First-principles data

1. NbSi2 (niobium disilicide) (P6222, hexagonal), In solute, element-rich limits at μ_i = μ_i(pure element) or where a vacancy formation energy reaches zero, other compounds neglected: optB86b-vdW on r2SCAN geometries (remark: the same calculation in r2SCAN missed its lab check) equilibrium activation energy for diffusion by the Si vacancy mechanism, relative to its most stable site (Nb-rich limit) 2.28 eV, equilibrium activation energy Q for diffusion via Si vacancies in the Si-rich limit, measured from its lowest-energy site 3.08 eV
2. CoSi2 (Fm-3m), dissolved Bi, rich limits set by the pure elements or spontaneous vacancies, ignoring other compounds: PBEsol on r2SCAN geometries (remark: the same calculation in r2SCAN missed its lab check; this route is in doubt) equilibrium activation energy for diffusion by the Si vacancy mechanism, relative to its most stable site (Co-rich limit) 2.02 eV, equilibrium activation energy Q for diffusion via Si vacancies in the Si-rich limit, measured from its lowest-energy site 2.89 eV